* clean Pt(111), one impact of a neutral 6.8 eV Xe atom, incident at 30° from the normal, on a line that passes 1.24 Å from Pt at the top and 1.32 Å from Pt at the top, slab at 0 K, depths below the host's highest atom, negative above it: r²SCAN molecular dynamics (remark: one trajectory, not a mean) net potential-energy increase ΔE$_{p}$ after 1.3 fs -0.06 eV, net potential-energy increase ΔE$_{p}$ after 24 fs -0.11 eV, net potential-energy increase ΔE$_{p}$ after 44.4 fs -0.12 eV, net potential-energy increase ΔE$_{p}$ after 64.9 fs 0.23 eV, net potential-energy increase ΔE$_{p}$ after 87.6 fs 3.03 eV, net potential-energy increase ΔE$_{p}$ after 93 fs 3.24 eV
* clean Si(100)-p(2×2) buckled-dimer surface after addition of 10.2 F atoms per nm², recoil ejection of F from the surface, kick along the outward normal to the F atom, which has 1 F-Si bond to the surface and is outermost, 1.18 nm² cell at 0 K, one trajectory after a recoil of 6.874 eV: r²SCAN molecular dynamics net potential-energy increase ΔE$_{p}$ after 6.77 fs 1.72 eV, net potential-energy increase ΔE$_{p}$ after 15.04 fs 3.50 eV, net potential-energy increase ΔE$_{p}$ after 25.81 fs 4.75 eV, net potential-energy increase ΔE$_{p}$ after 37.34 fs 5.48 eV, net potential-energy increase ΔE$_{p}$ after 54.46 fs 5.87 eV